Simulation summary

[ωB97M-V//r²SCAN+rVV10 with a CCSD(T) cluster correction] amorphous SiO2 with 1.4 free OH per nm², ligand transfer O* + BF3 → O-BF2* + F*, which hands F to a top Si atom (originally bonded to 4 O), 1.45 nm² surface cell (remark: not checked against measurements; one patch of a glass that a learned potential made; the site is in a strained three-membered ring; the surface is metastable, as it has a lower form): adsorption energy before reaction (negative if bound) = -0.46 eV, reaction energy (from the separated reactants to the product) = -1.89 eV
[rev-vdW-DF2] β-Si3N4(0001) with 6.0 NH2/nm² and 6.0 NH/nm², band of the Hf-N stretch of NH2 bonded to Hf (mixed with the motion of the slab's own bonds; the higher in wavenumber of 2 such; one mode per cell) at the reacting site before the step N-HfCl(NH2)2* + NH3 → N-Hf(NH2)3* + HCl (earlier: HfCl4 binds at N-H and loses Cl as HCl, then NH3 replaces the grafted group's Cl with NH2, releasing HCl (twice)), cell area 1.5 nm² (remark: not checked against measurements; less sure, as it couples to atoms that were held): infrared intensity (per cell, field normal to the surface) = 14 km/mol
[r²SCAN] indium gallium oxide (amorphous, 3 In per 1 Ga), In atom (bonded to 6 O; 3.57 Å from the defect) at an O vacancy holding two H (charge 0; as two H on metals; the missing O was bonded to 2 In and 2 Ga; nearest metals Ga at 1.8 Å, In at 2.3 Å, Ga at 2.5 Å, In at 2.6 Å and Ga at 3.5 Å) (remark: such values missed their lab check, which had only other elements; a learned potential made the glass): quadrupole coupling C_Q of ¹¹⁵In = 192 MHz, field-gradient asymmetry η = 0.74
[DD-PBE0 on HSE06 geometries] diamond (carbon), Mo_C, charge -1, spin 1/2, about D2d symmetry, nucleus: C with 4 C at 1.50 to 1.56 Å, 2.59 Å from the atom with the most spin, mean of 8 alike: isotropic ¹³C hyperfine coupling a = 9.80 MHz, axial ¹³C hyperfine coupling b (A∥ = a + 2b) = 1.28 MHz, net spin on the atom (in its Voronoi cell) = 0.008 electrons
[r²SCAN+rVV10] unsupported (011) nanosheet comprising 8 cationic layers of orthorhombic Pca21-HfO2, polar along c, both faces bare (remark: the same calculation in HSE06 missed its lab check; it may have no barrier to the lower form; only metastable; the k-mesh can miss a band edge): ionisation energy (from the bulk band edge, polarization's positive face) = 5.32 eV, ionisation energy (from the bulk band edge, polarization's negative face) = 7.38 eV
[HSE06 on r²SCAN geometries] SiC (space group F-43m), Ge on Si's site at the Si core of the Lomer edge dislocation, Burgers vector 1/2⟨110⟩, line along ⟨110⟩, glide plane (001), core structure: 5/7 ring, one defect per 12.3 Å of line (remark: the same calculation in r2SCAN missed its lab check in Si; the crystal between the cell's cores is strongly sheared): binding energy to the dislocation (positive if they attract, Fermi level 0.34 eV above the valence band) = 0.44 eV, binding energy to the dislocation (positive if they attract, Fermi level 2.18 eV above the valence band) = 0.44 eV
[RPBE//rev-vdW-DF2] TiF4 on Si-terminated C54 TiSi2(111) with a preadsorbed fluorine density of 13.2 × 10¹⁴ atoms/cm², surface cell area 1.36 nm² (remark: the same calculation in rev-vdW-DF2 missed its lab check on clean surfaces; the surface itself rearranges; the layer rearranges into a lower form than its reference; an adsorbed state may be short-lived; the layer has a lower arrangement that the search missed; the search may have missed a lower arrangement of the layer; may include a further rebuilding of the surface; the layer is metastable): adsorption energy (negative if bound) = 0.12 eV, change in adsorption energy from the clean surface (positive if weaker) = 0.02 eV
[r²SCAN+rVV10] bare cubic TaN(100), distorted, surface Ta atom (bonded to 5 N, and to N of the adsorbate; 0.5 Å below the adsorbate-free surface's top heavy atom; one of 2 alike) beside intact adsorbed Sn(NMe2)4, coverage 0.65 per nm² (remark: the thin slab distorts; the surface is metastable, as it has a lower form; at best metastable, as a reacted form is lower): shortest bond length Ta-N = 2.23 Å, longest bond length Ta-N = 2.31 Å, bond length Ta-N (to the adsorbate) = 2.30 Å